{"compound": "Fr₂RbH₃", "space_group": "I4/mmm", "system": "-2% biaxial strain parallel to (100)", "method": "DFT (r2SCAN)", "remark": "without LO-TO splitting", "highest zone-center phonon frequency [cm⁻¹]": 673}
{"compound": "Mg₂CdSc₆In₃", "space_group": "C2/m", "system": "+2.4% biaxial strain in (100), no Poisson relaxation", "method": "DFT (r2SCAN)", "calculated band gap [eV]": 0.00}
{"compound": "ordered LaZnAs₀.₂₅P₀.₇₅", "space_group": "Imm2", "method": "DFT (LDA)", "remark": "doubtful: it includes the strain energy of another functional's geometry", "energy of mixing from LaZnAs and LaZnP in the P63/mmc structure [meV/atom]": 3.510}
{"compound": "ZrNiCuAl", "space_group": "P-6m2", "method": "PET-OMat-S (machine-learned potential)", "shear modulus (Hill average) [GPa]": 59.31, "Young's modulus (Hill average) [GPa]": 154.2, "energy relative to the F-43m structure [meV/atom]": 9.85, "Poisson's ratio (Hill average)": 0.300, "longitudinal speed of sound in a polycrystal [km/s]": 5.597, "transverse speed of sound in a polycrystal [km/s]": 2.994}
{"compound": "ZnY₂O₄", "space_group": "Fd3̄m", "method": "MACE-MPA-0 (machine-learned potential)", "formation energy [eV per atom]": -2.94}
{"compound": "Au3Sn", "space_group": "Pmmn", "method": "PET-OMAD-S (machine-learned potential)", "lowest optical phonon at the zone centre (negative if imaginary) [cm⁻¹]": 44.20}
{"compound": "AgCuAl", "space_group": "P6̄m2", "method": "SevenNet-0 (machine-learned potential)", "lowest optical phonon at the zone centre (negative if imaginary) [cm⁻¹]": 22.90}
{"compound": "ClF", "space_group": "P2₁/c", "system": "P = 1.5 GPa", "method": "DD-r2SCANH", "calculated smallest direct gap [eV]": 6.149}
{"compound": "BaSnWO₆", "space_group": "P312", "method": "r2SCAN+D3(BJ)-ATM", "formation energy [eV per atom]": -2.45}
{"compound": "ordered CdSe₀.₂₅S₀.₅Te₀.₂₅", "space_group": "Cm", "method": "hybrid DFT (HSE06)", "density [g/cm³]": 5.216, "mean distance to the nearest neighbour [Å]": 2.601, "lattice constant a [Å]": 16.01, "lattice constant b [Å]": 4.329, "lattice constant c [Å]": 7.485, "β of the conventional cell [°]": 117.8}
{"compound": "Mg₂LaNbO₆", "space_group": "I4/m", "method": "HLE16", "remark": "doubtful", "hole mass (harmonic mean over directions) [m_e]": 1.881}
{"compound": "Be₃Zn₅S₇Se", "space_group": "P3m1", "method": "DFT (PBEsol)", "bulk modulus [GPa]": 82}
{"compound": "α-rhombohedral B", "system": "P = 5 GPa", "method": "PET-OMAD-S (machine-learned potential)", "elastic constant C44 [GPa]": 220.5, "Poisson's ratio (Hill average)": 0.113, "longitudinal speed of sound in a polycrystal [km/s]": 13.97, "transverse speed of sound in a polycrystal [km/s]": 9.224, "elastic Debye temperature [K]": 1572, "experimental value": "B (phase not stated) at ambient pressure: Poisson's ratio = 0.21, longitudinal speed of sound = 14.2 km/s (ceramic, ultrasonic velocity), transverse speed of sound = 9 km/s; B (β-rhombohedral, R-3m) at ambient pressure: Debye temperature = 1220 K (100 K)"}
{"compound": "Cu₂TlBSe₄", "space_group": "I4̄", "method": "SevenNet-0 (machine-learned potential)", "bulk modulus [GPa]": 59}
{"compound": "Pt₂AgB", "space_group": "P3̄m1", "method": "DFT (r2SCAN)", "formation energy [eV per atom]": -0.13}
{"compound": "Ba₂SnF₈", "space_group": "C2/m", "method": "DFT (r2SCAN)", "mean electronic relative permittivity": 2.138, "long-wavelength refractive index (mean over directions)": 1.462}